DFT results

1. the reaction Rh(CH2CHCH2)3* → Rh(CH2CHCH2)2* + CH2CHCH2* on Rh(211) precovered with 7.3 CO per nm², 1.78 nm² cell: r2SCAN+rVV10//rev-vdW-DF2 (remark: the same calculation in rev-vdW-DF2 missed its lab check on clean surfaces' barriers; an adsorbed state may be short-lived; the slab's lower magnetic state isn't used) forward barrier E_a,fwd, referenced to the adsorbed reactant 0.00 eV